Simulation summary

molybdenum iodide MoI<sub>4</sub> in #36 / rev-vdW-DF2 (remark: open d shells are described poorly without a U; only collinear orders in a small cell were searched) / net magnetic moment per f.u. 0.00 Bohr magnetons / largest local moment 0.85 Bohr magnetons
the gas-phase dissociative electron attachment e⁻ + SiCl3(OAc) → SiCl3⁻ + OAc / PBE0-D3(BJ)//ωB97X-D3(BJ) (remark: not checked against measurements) / thermodynamic threshold energy at 0 K 1.86 eV
otherwise H-covered Si(001)-2×1 with unrebonded SB steps, reaction Si2H5* + H* → SiH2* + SiH4(g) (elimination from an adsorbed fragment; the group's SiH3 leaves with the other site's H) at two neighbouring atoms of a step's edge (Si-Si2H5 and Si-H), 4.73 nm² cell / transition-state theory on HSE06-D3(BJ)//r²SCAN+rVV10 with a CCSD(T) cluster correction (remark: not checked against measurements) / common logarithm of the reaction rate constant over the barrier (s⁻¹) at T = 400 °C -7.9 / common logarithm of the reaction rate constant over the barrier (s⁻¹) at T = 600 °C -3.0 / common logarithm of the reaction rate constant over the barrier (s⁻¹) at T = 800 °C 0.0 / common logarithm of the reaction rate constant over the barrier (s⁻¹) at T = 1000 °C 2.1
bare NiSi(010), in the setting Pnma, whose b is the shortest axis, Ru atom (bonded to 4 O, and to Ni of the surface) of intact adsorbed RuO4, coverage 0.89 per nm² / r²SCAN on r²SCAN+rVV10 geometries (remark: the thin slab distorts; the surface is metastable, as it has a lower form; partly dissociated, with a bond stretched by over 18%; at best metastable, as a reacted form is lower) / ground-state QTAIM charge of Ru 1.24 e / final-state Bader charge of Ru, including the core-hole charge 0.84 e / Ru local magnetic moment (spin part, ground state) -0.77 Bohr magnetons / on-site spin magnetic moment μ<sub>s</sub> of Ru (XPS final state, with core hole) 0.00 Bohr magnetons / increase in the adsorbate's Bader electron population with the core hole (an overestimate of the charge transfer) 1.16
surface reaction CH<sub>2</sub>CH(CH)O_ads → CH<sub>2</sub>CHO_ads + CH_ads over Ir(111) / RPBE//rev-vdW-DF2 (remark: not checked against measurements) / ΔE<sub>rxn</sub> (species adsorbed separately) -1.08 eV
gas-phase dissociative electron attachment e⁻ + GaMe(SMe) → Ga(SMe)⁻ + CH3 / PBE0-D3(BJ)//ωB97X-D3(BJ) (remark: not checked against measurements) / thermodynamic threshold energy at 0 K 0.85 eV
amorphous InGaZnO4 of low density (4.75 g/cm³), O atom (bonded to 2 In, 1 Ga and 1 Zn at 1.90 to 2.30 Å), defect-free, quenched sample 2 / HSE06 on r²SCAN geometries (remark: such values missed their lab check; a learned potential made the glass) / ¹⁷O quadrupolar coupling constant C_Q -1.16 MHz
layer-ordered wurtzite GaN with Sc on 16.7% of cation sites, filling one basal plane after the next adjacent one, Ga<sub>40</sub>Sc<sub>8</sub>N<sub>48</sub> periodic cell, no epitaxial constraint, relaxed lattice / r2SCAN (remark: not checked against measurements) / longitudinal sound velocity v<sub>33</sub>^D 7.83 km s⁻¹
intermetallic MgAg<sub>2</sub>Zn in #225, no grain boundaries, completely diffuse surface scattering, orientation average / r²SCAN + a Boltzmann size-effect model (remark: not checked against measurements; its bulk resistivity comes from a calculation that missed its lab check) / 295 K resistivity of a 5 nm-thick film 12.6 μΩ cm / 295 K resistivity of a 10 nm-thick film 8.88 μΩ cm / 295 K resistivity of a 20 nm-thick film 6.81 μΩ cm / 295 K resistivity of a 50 nm-thick film 5.50 μΩ cm
an N dangling bond (backed by two Si) near the interface of SiO2 on Si3N4 (model 2), 1.2 Å into the amorphous Si3N4 from interface 2, Fermi level at the VBM of amorphous Si3N4, against H2 molecules / r2SCAN (remark: one site in one model; not checked against measurements) / formation energy starting from the H-saturated site, charge state q = +1 3.24 eV / formation energy starting from the H-saturated site, charge state q = 0 2.61 eV / formation energy starting from the H-saturated site, charge state q = -1 3.63 eV
hydroxylated (-111) surface of monoclinic HfO<sub>2</sub> with 2.3 terminal and 2.3 bridging OH groups per nm², adsorbed product of the step O-Hf(NMe2)3* → O-HfH(NMe2)2* + MeN=CH2 (earlier: Hf(NMe2)4 binds at O-H and loses NMe2 as HNMe2), adsorbate coverage of 0.76 per nm² / r²SCAN on r²SCAN+rVV10 geometries (remark: the product may have lower forms) / E<sub>vac</sub>(with adsorbate) − E<sub>vac</sub>(without adsorbate) -0.41 eV
gaseous WBr2 / ωB97M(2)//PBE0-D3(BJ) (remark: a ground state's spin is unsure) / E(triplet) − E(quintet) 20.4 kJ mol⁻¹ / energy of the broken-symmetry singlet relative to the quintet 56.5 kJ/mol
gas-phase reaction WCl5 + Si(CH3)(OSiH3)3 → W(CH3)Cl4 + SiCl(OSiH3)3, second reactant: a molecular model of a methyl; surface modeled: a low-k organosilicate / ωB97X-D3(BJ) / change in entropy from reactants to products at 298 K and 1 bar 33.4 J/(mol K) / ΔZPE of reaction -2.6 kJ mol⁻¹
loss of a C atom from CCC* to the Al/Sc-terminated Al<sub>3</sub>Sc(111) surface, leaving C2* + C* / harmonic transition-state theory on rev-vdW-DF2 (remark: this method missed its lab check on barriers) / log10 of the forward rate coefficient in s⁻¹ at 200 °C 2.3 / log10 of the forward rate coefficient in s⁻¹ at 300 °C 4.2 / log10 of the forward rate coefficient in s⁻¹ at 400 °C 5.6
α-cristobalite SiO2(101) with 4.9 single silanols per nm², C atom (in C3H11HfO3Si; bonded to 3 H and Si; one of 3 alike) of the adsorbed product of the step Hf-O-H* + SiMe3(NMe2) → Hf-O-SiMe3* + HNMe2 (earlier: HfCl4 binds at O-H and loses Cl as HCl, then H2O replaces the grafted group's Cl with OH, releasing HCl (three times)), coverage 0.61 per nm² / PBEsol ΔSCF on r²SCAN+rVV10 geometries (remark: its lab check passed, but had no case like this; the product may have lower forms) / carbon 1s ionisation energy referred to the adsorbate-free surface's vacuum level after calibration against a single measured line 289.71 eV
MoO<sub>2</sub>(NH<sub>3</sub>)Cl<sub>2</sub>* decomposition to MoO<sub>2</sub>(NH<sub>2</sub>)Cl<sub>2</sub>* + H* over Mo/N-terminated β-Mo<sub>2</sub>N(001) / rev-vdW-DF2 (remark: this method missed its lab check; only an estimate, as no saddle converged) / transition-state energy relative to the adsorbed reactant 2.04 eV
Zn in place of one Cu atom in the top plane of the Cu(110) surface / RPBE on rescaled rev-vdW-DF2 geometries (remark: the same calculation in rev-vdW-DF2 missed its lab check on pure metals) / E<sub>f</sub>(Zn_Cu) with respect to solid Zn and Cu -0.48 eV / energy of segregation from the corresponding site 3.7 Å deep to this site (negative if favorable) -0.28 eV
gallium aluminum nitride GaAl<sub>7</sub>N<sub>8</sub> in #8, point defect C<sub>Ga</sub>, alloy with an ordered atomic arrangement / G0W0 from r²SCAN + r²SCAN relaxation energies (remark: a charge may not be stable; the host's gap may be too narrow; not converged with the cell's size; not checked against measurements) / acceptor ionization energy (0/-1) 4.24 eV
InP (F-43m) with Mg on 3.12% of the In sites (6.1×10²⁰ cm⁻³), periodic array of neutral dopants, at the undoped r2SCAN+rVV10 lattice, no spin-orbit coupling / HSE06 on r²SCAN geometries (remark: not checked against measurements) / number of free holes per dopant atom 1 / calculated host bandgap before doping 1.393 eV
a-InGaZnO (In:Ga:Zn = 5:1:6), Zn atom (bonded to 6 O; to 5 O without the defect; 2.45 Å from the defect) at interstitial H (charge -1; as a hydroxyl; nearest metals Zn at 2.5 Å, In at 2.6 Å, In at 2.6 Å, Ga at 2.7 Å and Zn at 2.9 Å) / HSE06 on r²SCAN geometries (remark: such values missed their lab check; a learned potential made the glass; it may ionize in a larger cell; metals trap two of the electrons, and in HSE06 such forms are almost never as stable as charge +1) / C_Q(⁶⁷Zn) 5.0 MHz
non-crystalline Ga-Zn oxide of metal composition Ga:Zn = 2:1, hydroxyl's O at interstitial H (charge -1; with two electrons trapped on metals) / r²SCAN ΔSCF (remark: a learned potential made the glass; most sites include a lasting rearrangement of the glass; most sites are probably less stable than at charge +1) / dispersion (1 s.d.) of oxygen 1s core-level shifts among 6 sites 0.49 eV
InGaZnO4 (R3m) with Ti on 25% of the Zn sites (3.1×10²¹ cm⁻³), crystal with Ga and Zn in separate layers, periodic array of neutral dopants, at the undoped r2SCAN lattice, no spin-orbit coupling / r2SCAN (remark: not checked against measurements; dopant states pin the Fermi level, so the carrier count is an estimate) / Fermi energy measured from the bottom of the conduction band for rigid filling of the undoped host bands with as many electrons 1.837 eV / D(E<sub>F</sub>) for rigid bands of the pure host at matched electron density 3e+21 per eV per cm³
neutral N atom interacting with a neutral Br atom in vacuum, energies in the center-of-mass system, collision at zero impact parameter, lowest state found / scalar-relativistic r²SCAN (remark: not checked against measurements) / turning-point distance for a collision energy of 1 eV 1.390 Å / turning-point distance for a collision energy of 3 eV 1.328 Å / turning-point distance for a collision energy of 10 eV 1.203 Å / turning-point distance for a collision energy of 30 eV 1.040 Å / turning-point distance for a collision energy of 100 eV 0.824 Å / turning-point distance for a collision energy of 300 eV 0.603 Å
Li4Sr3Sb4 in Immm, r2SCAN structure, axes a < b < c / HSE06 + Boltzmann transport with a constant mean free path (remark: not checked against measurements; without dispersion, so weakly bound layers or chains may lie too far apart; its Fermi surface is small, so slight doping could change this greatly) / relative resistivity change in a transverse magnetic field (orbital effect, averaged over three axes, B times mean free path of 100 T nm) 3.4 % / relative resistivity change in a transverse magnetic field (orbital effect, averaged over three axes, B times mean free path of 1000 T nm) 180 % / longitudinal orbital magnetoresistance Δρ/ρ at Bℓ = 100 T nm, averaged over three axes 0.42 % / longitudinal orbital magnetoresistance Δρ/ρ at Bℓ = 1000 T nm, averaged over three axes 2.5 %